We ran DFT-PBEsol on hafnium tin sulfide (HfSnS$_4$) (space group #65) (under uniaxial strain of +0.75% in the [100] direction) and found that its longest S bond length in the first coordination shell is 2.636 Å and its strain averaged over the two transverse directions is -0.102 %.

When ordered Mg$_{0.625}$Cd$_{0.375}$S (space group #16) (under uniaxial strain of -1% in the [100] direction) is calculated with DFT-PBEsol, the longest S bond length in the first coordination shell is 2.523 Å and the strain averaged over the two transverse directions is 0.419 %.

When PtPdTe2S2 (space group Pm) (-1.6% biaxial strain in the (001) plane) is calculated with r²SCAN+D3(BJ), the longest S bond length in the first coordination shell is 2.586 Å and the relative change in the (001) interplanar spacing is 0.620 %.

We ran rev-vdW-DF2 on ordered GeS$_{0.5}$Se$_{0.5}$ (space group #26) (under biaxial strain of -1.5% in the (001) plane) and found that its longest S bond length in the first coordination shell is 2.477 Å and its relative change in the (001) interplanar spacing is 0.474 %.

We ran PBE+D3(BJ) on As$_2$S$_3$ (space group #2) (under uniaxial strain of -2.25% in the [100] direction) and found that its longest S bond length in the first coordination shell is 2.304 Å and its strain averaged over the two transverse directions is 1.057 %.

We ran DFT-r2SCAN on Ge$_2$Sb$_2$S$_5$ (space group #8) (under biaxial strain of +1% in the (001) plane) and found that its longest S bond length in the first coordination shell is 3.337 Å and its relative change in the (001) interplanar spacing is -0.263 %.

We ran DFT-PBEsol on ordered Mg$_{0.25}$Zn$_{0.75}$S (space group #6) (under uniaxial strain of -1.2% in the [010] direction) and found that its longest S bond length in the first coordination shell is 2.439 Å and its strain averaged over the two transverse directions is 0.365 %.

We ran DFT-r2SCAN on ordered ZnS$_{0.75}$Se$_{0.25}$ (space group #6) (under uniaxial strain of -0.75% in the [001] direction) and found that its longest S bond length in the first coordination shell is 2.352 Å and its strain averaged over the two transverse directions is 0.212 %.

We ran DFT-PBEsol on LiCo$_2$S$_2$O$_2$ (space group #8) (under biaxial strain of +2.4% in the (001) plane) and found that its longest S bond length in the first coordination shell is 2.432 Å and its relative change in the (001) interplanar spacing is -2.530 %.

We ran DFT-PBE on tantalum niobium sulfide (TaNbS$_5$) (space group #38) (P = 1.5 GPa) and found that its longest S bond length in the first coordination shell is 2.550 Å and its volume change is -2.047 %.

We ran DFT-PBEsol on Li$_{12}$Mn$_4$SO$_{11}$ (space group #38) (under biaxial strain of +3% in the (010) plane) (remark: not the ground state) and found that its longest S bond length in the first coordination shell is 2.252 Å and its relative change in the (010) interplanar spacing is -1.338 %.

We ran PBE+D3(BJ) on Sn$_2$PtS$_5$Se (space group #8) (under biaxial strain of +3% in the (100) plane) and found that its longest S bond length in the first coordination shell is 2.635 Å and its relative change in the (100) interplanar spacing is -1.074 %.

We ran DFT-PBE on copper sulfide (CuS$_2$) (space group #58) (under uniaxial strain of +1.5% in the [100] direction) and found that its longest S bond length in the first coordination shell is 2.036 Å and its strain averaged over the two transverse directions is -0.527 %.

When Pb2MnS3 (space group C2/m) (+0.8% biaxial strain in the (100) plane) is calculated with DFT-PBEsol, the longest S bond length in the first coordination shell is 2.959 Å and the relative change in the (100) interplanar spacing is -0.903 %.

When Ge$_4$SSe$_2$Te (space group #6) (under uniaxial strain of +1% in the [100] direction) is calculated with rev-vdW-DF2, the longest S bond length in the first coordination shell is 2.514 Å and the strain averaged over the two transverse directions is -0.348 %.

When ordered Cd$_{0.5}$Zn$_{0.5}$S (space group #46) (under biaxial strain of -1.5% in the (100) plane) is calculated with DFT-r2SCAN, the longest S bond length in the first coordination shell is 2.526 Å and the relative change in the (100) interplanar spacing is 1.456 %.